Pt3Sn2Ge2 (C2/m)
functional: DFT-r2SCAN
nearest-neighbour Pt–Ge distance: 2.45 angstrom
nearest-neighbour Pt–Sn distance: 2.69 angstrom

La4BiAsS2 (P2/m)
functional: r²SCAN+rVV10
shear modulus G: 40.3 GPa
elastic modulus (E): 102 GPa
Poisson ratio: 0.26
mass per unit volume: 6.48 g cm⁻³
inverse volume compressibility: 71.8 GPa
universal anisotropy index (5G_V/G_R + K_V/K_R − 6): 1.5

CaPd₃As (No. 74)
functional: DFT-r2SCAN
R at λ = 450 nm: 52 %
R at λ = 550 nm: 53 %
R at λ = 633 nm: 56 %
R at λ = 650 nm: 57 %

Sc₂TiGa₉ (No. 123)
functional: DFT-r2SCAN
bare plasma frequency ω_pl: 5.73 eV
root mean square (RMS) electron velocity on the Fermi surface: 7.21 ×10⁵ m/s
ρ·λ: 12.1 ×10⁻¹⁶ Ω m²
smallest principal plasma frequency: 5.66 eV
largest principal plasma frequency: 5.77 eV
ρλ along the most favorable axis: 11.8 ×10⁻¹⁶ Ω m²